First-principles data

optB86b-vdW run on Ca2Ir3Si in R-3m, neutral Si vacancy, 24-atom cell finished: electronic DOS in a window of about ±0.4 eV centered on the Fermi energy = 0.702 states/eV per atom
DFT-PBEsol run on Sc12TiAl3 in P4/mmm, no. 123, neutral Ti-on-Al antisite defect (site 2 of 2), cell size N_atoms = 32 finished: electronic DOS in a window of about ±0.4 eV centered on the Fermi energy = 1.368 states/eV per atom
DFT-HSE06 run on TiNi6Ge in P4/mmm, no. 123, Ni-site Cu (next to 8 Ni and 4 Ti), substituted fraction x = 1/24 finished: electronic DOS in a window of about ±0.4 eV centered on the Fermi energy = 0.228 states/eV per atom
DFT-PBEsol run on ScCuSnSe2Te in Cmcm, no. 63 finished: electronic DOS in a window of about ±0.4 eV centered on the Fermi energy = 0.141 states/eV per atom